When hexagonal ordered Ba0.5Sr0.5Ga2 in #191 is calculated with r²SCAN, from the optical spectrum, the plasma frequency of the conduction electrons is 3.40 eV. We ran r²SCAN, from the optical spectrum on ScPtSn in F-43m and found that its plasma frequency of the conduction electrons is 4.30 eV. When orthorhombic NaTh2S6 in #25 is calculated with r²SCAN+rVV10, from the optical spectrum, the plasma frequency of the conduction electrons is 2.75 eV. We ran PBEsol, from the optical spectrum on cubic Mg2HgGa in #225 (wavelength: 800, thickness: 10) and found that its plasma frequency of the conduction electrons is 9.92 eV.